Calculated properties

Task: estimate the r²SCAN+rVV10//rev-vdW-DF2 result for the reaction Ir(C2H4)2(Cp)* + H* → Ir(C2H4)2* + CpH* on Ir(211) (remark: the same calculation in rev-vdW-DF2 missed its lab check; the path may rise further; a lower path, on which other bonds change too, may exist; only an estimate, as no saddle converged).
Answer: E_act vs. separately adsorbed reactants 0.98 eV

Q: What does RPBE//rev-vdW-DF2 give for the reaction Co(EtCp)* + H* → Co* + EtCpH* on Si-terminated CoSi2(111) (EtCpH: 1-ethylcyclopentadiene) (remark: the saddle is only one stage's, and another may be higher; DFT didn't follow the whole path; the saddle is mainly another motion than the bond's breaking)?
A: The E_act vs. separately adsorbed reactants is 1.71 eV.

Task: estimate the optB88-vdW//rev-vdW-DF2 result for the reaction H2* + Cl* → HCl* + H* on Al-terminated θ-CuAl2(001) precovered with 9.6 Cl per nm² (1.46 nm² cell) (remark: the same calculation in rev-vdW-DF2 missed its lab check on clean surfaces' barriers; the surface itself rearranges; an adsorbed state may be short-lived; the layer has a lower arrangement that the search missed; the barrier may be too high, as the path starts above the reactants' lowest state; may include a further rebuilding of the surface).
Answer: E_act vs. separately adsorbed reactants 1.65 eV

Q: What does r²SCAN+rVV10//rev-vdW-DF2 give for the reaction cod* + O* → cyclo[CCH2CH2CHCHCH2CH2CH]* + OH* on Rh(211) (cod: 1,5-cyclooctadiene) (remark: the same calculation in rev-vdW-DF2 missed its lab check; the slab's lower magnetic state isn't used)?
A: The E_act vs. separately adsorbed reactants is 1.17 eV.

Q: What does r²SCAN+rVV10//rev-vdW-DF2 give for the reaction Al(N(CH3)2)2* + RuCl4* → Al(N(CH3)2)2Cl* + RuCl3* on Al-terminated RuAl(100) (remark: the same calculation in rev-vdW-DF2 missed its lab check; close to its periodic image, so may depend on the cell's size)?
A: The E_act vs. separately adsorbed reactants is 0.14 eV.

Task: estimate the r²SCAN+rVV10//rev-vdW-DF2 result for the reaction MoH2* + H* → MoH* + H2* on Mo(110) (remark: the same calculation in rev-vdW-DF2 missed its lab check; only an estimate, as no saddle converged).
Answer: E_act vs. separately adsorbed reactants 1.29 eV

Q: What does optB88-vdW//rev-vdW-DF2 give for the step in which adsorbed WOCl4 and adsorbed Al react to give adsorbed WOCl3 and adsorbed AlCl on W(110) (remark: the same calculation in rev-vdW-DF2 missed its lab check; the barrier may be too low, as DFT didn't follow the whole path)?
A: The E_act vs. separately adsorbed reactants is 0.10 eV.

Q: What does RPBE//rev-vdW-DF2 give for the surface step Ta(CH3)3Cl2* + AlI2* → Ta(CH3)3Cl* + AlClI2* on the aluminum-terminated (110) face of Al3Ta (remark: an adsorbed state has a lower form, perhaps behind a barrier; only an estimate, as no saddle converged)?
A: The E_act vs. separately adsorbed reactants is 0.54 eV.

Q: What does RPBE//rev-vdW-DF2 give for the elementary reaction TaF5* + H* → TaF4* + HF* on ε-TaN(10-11) with N termination (remark: a lower path, on which other bonds change too, may exist; only an estimate, as no saddle converged; a reactant or product has no intact minimum)?
A: The E_act vs. separately adsorbed reactants is 3.07 eV.

Q: What does RPBE//rev-vdW-DF2 give for Cu(acac)2* + H* → Cu(acac)* + Hacac* on Cu(111) (Hacac: acetylacetone (enol), acac: acetylacetonate) (remark: the saddle is only one stage's, and another may be higher; DFT didn't follow the whole path)?
A: The E_act vs. separately adsorbed reactants is 0.73 eV.

Q: What does r²SCAN+rVV10//rev-vdW-DF2 give for Cl transfer from ScCp2Cl* to AlH(CH3)2* to form ScCp2* and AlH(CH3)2Cl* on Al/Sc-terminated Al3Sc(111) (remark: the same calculation in rev-vdW-DF2 missed its lab check; the path may rise further; only an estimate, as no saddle converged; further bonds break past the saddle)?
A: The E_act vs. separately adsorbed reactants is 0.75 eV.

Q: What does optB88-vdW//rev-vdW-DF2 give for the reaction Ru(dmbd)(CO)3* + O* → Ru(CO)3* + CH3C(CH2)C(CH2)(CH3)O* on Ru(0001) precovered with 5.0 O per nm² (1.59 nm² cell, dmbd: 2,3-dimethylbutadiene) (remark: the same calculation in rev-vdW-DF2 missed its lab check on clean surfaces' barriers; only an estimate, as no saddle converged)?
A: The E_act vs. separately adsorbed reactants is 3.18 eV.

Q: What does optB88-vdW//rev-vdW-DF2 give for the step in which adsorbed CH2CH and adsorbed O react to give adsorbed CH2C and adsorbed OH on Ni(111) (remark: the same calculation in rev-vdW-DF2 missed its lab check)?
A: The E_act vs. separately adsorbed reactants is 1.11 eV.

Task: estimate the optB88-vdW//rev-vdW-DF2 result for the reaction MoH2* + H* → MoH* + H2* on Si-terminated Mo3Si(110) (remark: the same calculation in rev-vdW-DF2 missed its lab check).
Answer: E_act vs. separately adsorbed reactants 0.19 eV

Task: estimate the rev-vdW-DF2 result for Al(C2H5)3(ads) + TiCl4(ads) → Al(C2H5)3Cl(ads) + TiCl3(ads) on Al-terminated γ-TiAl(110) (remark: this method missed its lab check).
Answer: E_act vs. separately adsorbed reactants 1.08 eV

Task: estimate the RPBE//rev-vdW-DF2 result for the step in which adsorbed CH3N(C)CHCN(CH2)CH3 and adsorbed O react to give adsorbed CH3N(C)CHCN(CH)CH3 and adsorbed OH on Co(0001).
Answer: E_act vs. separately adsorbed reactants 1.09 eV